Calculated properties

Compound & Symmetry & System & Functional & Remark & Result \\
\hline
gas-phase reaction GeH2(py) → GeH2 + pyridine & - & py: pyridine & a collision-limit estimate on r²SCAN-D4//PBE0-D3(BJ) & not checked against measurements & log10 of an upper bound on the high-pressure rate constant in s⁻¹ (200 °C) 4.1; log10 of an upper bound on the high-pressure rate constant in s⁻¹ (300 °C) 6.3; log10 of an upper bound on the high-pressure rate constant in s⁻¹ (400 °C) 7.9 \\
β-gallium(III) oxide & - & lithium-on-gallium substitution adjacent to a carbon-on-oxygen substitution (LiGa–CO), in its lowest form at each charge & r2SCAN & not checked against measurements & relaxation volume (charge +2, Fermi level at the valence band top) 9.2 Å³; relaxation volume (charge +2, Fermi level at the conduction band bottom) 23.6 Å³; slope of the formation energy with tensile biaxial strain in the (001) plane (charge +2, Fermi level at the valence band top) -26 meV/%; slope of the formation energy with tensile strain under uniaxial stress along [100] (charge +2, Fermi level at the valence band top) 61 meV/% \\
the gas-phase dissociation PtOCl → PtO + Cl & - & - & ωB97M-V//ωB97X-D3(BJ) & not checked against measurements; a ground state's spin is unsure; spin-contaminated & bond dissociation energy at 0 K 3.34 eV \\
fluorinated α-Al₂O₃ (0001) surface with 15.3 bridging F/nm², after uptake of 0.7 HF/nm² & - & reaction HF(g) → HF(surface, split or whole), 1.37 nm² cell & r²SCAN+rVV10 & not checked against measurements & mean reaction energy (from zero up to this coverage) -0.16 eV \\
reaction Mo(cyclo[CCHCHCHCHCH])* → Mo* + cyclo[CCHCHCHCHCH]* on Mo/N-terminated β-Mo2N(001) & - & - & r²SCAN+rVV10//rev-vdW-DF2 & the same calculation in rev-vdW-DF2 missed its lab check & activation barrier from the adsorbed reactant 0.90 eV \\
non-crystalline InGaZnO₄ formed by cooling at 3 kelvin per picosecond & - & H atom (neighbours In at 1.79 Å (which has 3 O), Ga at 1.95 Å (4 O); nearest O at 2.27 and 2.58 Å) at an O vacancy holding one H (charge -1; as H on metal; the missing O was bonded to 3 In; nearest metals In at 1.9 Å, In at 1.9 Å, In at 2.0 Å, Zn at 2.9 Å and Ga at 3.5 Å) & r2SCAN & such values missed their lab check, which had only other elements; a learned potential made the glass; metals trap two of the electrons, and in HSE06 such forms are almost never as stable as charge +1; includes a lasting rearrangement of the glass & quadrupole coupling C_Q of ²H 0.052 MHz; field-gradient asymmetry η 0.33 \\
copper (Cu) & Fm3̄m, cubic & Cl interstitial at the 60° 1/2⟨110⟩ dislocation, Burgers vector 1/2⟨110⟩, line along ⟨110⟩, glide plane (111), one defect per 7.6 Å of line & r²SCAN on PBEsol geometries & this method missed its lab check & binding energy to the dislocation (positive if they attract) 2.14 eV \\
borophosphosilicate glass with a 3:2:14 molar ratio of boron to phosphorus to silicon (model composition Si₂₈B₆P₄O₇₅) & - & reaction Si-O + H2 → Si-H + H-O of one molecule with one Si-O bond, at one 1.6 Å bond picked for a low transition state, with the attacked Si bonded to 4 O, and the leaving O to 2 Si at an angle of 149° to the bond & PBE0-D3(BJ) on r²SCAN+rVV10 geometries & barely checked against measurements; the glass is a bond-switching model; other bonds change too; probably about 0.2 eV too low, to judge by coupled cluster on molecules; a higher saddle may lie on the way & transition-state energy (relative to the free gas and the empty glass) 1.61 eV; activation barrier (from the molecule's lowest state beside the bond) 1.49 eV \\
amorphous HfO₂ surface with OH at an areal density of 6.7 nm⁻² & - & F atom (in C2F3O2; bonded to C; one of 3 alike) of reacted CF3COOH (split into C2F3O2 (on Hf) and H (on O)), coverage 0.84 per nm² & r²SCAN+rVV10 & one small patch, and a learned potential made the glass; other products may be lower & bond length F-C 1.34 Å; height above the adsorbate-free surface's top heavy atom 1.5 Å \\
O absorbed interstitially just under the Si-terminated (111) surface of TiSi₂ (C54) & - & axes a < b < c, 1.5 O atoms/nm², most stable site up to 2.15 Å deep & rev-vdW-DF2 & the clean surface is partly reconstructed & largest displacement of a host atom 0.47 Å; strain energy of the host lattice 0.80 eV \\
Ru(CH₂C(CH)CH₂)(CO)₃(ads) → Ru(CO)₃(ads) + CH₂C(CH)CH₂(ads) on Ru(101̄1) & - & - & harmonic transition-state theory on RPBE//rev-vdW-DF2 & only an estimate, as no saddle converged & log10 of the forward rate constant in s⁻¹ (200 °C) 7.9; log10 of the forward rate constant in s⁻¹ (300 °C) 8.8; log10 of the forward rate constant in s⁻¹ (400 °C) 9.4 \\
decomposition of adsorbed SiIN(CH₃)₂ to adsorbed SiN(CH₃)₂ and adsorbed I on silicon-terminated HfSi(210) (indexed with b < c < a) & - & - & r²SCAN+rVV10//rev-vdW-DF2 & not checked against measurements & reaction energy (each species adsorbed separately) -0.19 eV \\